Simulation summary

When the recoil ejection of GeH2 from the surface of hydrogen-terminated Si$_{0.5}$Ge$_{0.5}$ (100)-(2×1) with singly capped dimer atoms, modified by adding 0.8 × 10¹⁴ cm⁻² of HCl (kick along the outward normal to the group GeH2 as a whole, which has 1 Ge-Si and 1 Ge-Ge bonds to the surface and whose Ge lies 1.76 Å below the highest atom, 1.22 nm² cell at 0 K) is calculated with r²SCAN molecular dynamics (remark: not checked against measurements), the outward kinetic energy left to the GeH2 once it has escaped (estimated after a recoil of 5.417 eV) is 0.03 eV, the outward kinetic energy left to the GeH2 once it has escaped (estimated after a recoil of 5.715 eV) is 0.31 eV and the outward kinetic energy left to the GeH2 once it has escaped (estimated after a recoil of 6.391 eV) is 1.07 eV.